DFT results

According to AMSET (on r²SCAN's bands), the mercury zinc indium selenide HgZn2In4Se9 in C2, #5 (light: sun, lifetime: 1, gap: G0W0, bands: semilocal) has an electron mobility in the cell of 277.2 cm2/V·s and a hole drift mobility in the PV cell of 23.5 cm2/V·s.
At the AMSET (on r²SCAN's bands) level, As4Te4ICl3 in R3m, #160 (light: 520, lifetime: 1, gap: HSE06, bands: semilocal) shows an electron mobility in the cell of 86.9 cm2/V·s and a hole drift mobility in the PV cell of 17.0 cm2/V·s.